hybrid DFT (HSE06) run on regular C-C bond with added 2 H near the interface of SiO2 on the polar faces of 4H-SiC (model 4), in the 4H-SiC, 1.1 Å away from interface 1 with SiO2, Si face (0001) (remark: one site in one model; the passivant doesn't stay bonded at the defect; its depth differs with its charge; this method missed its lab check) finished: transition level above valence band of 4H-SiC (+2/0) = 0.52 eV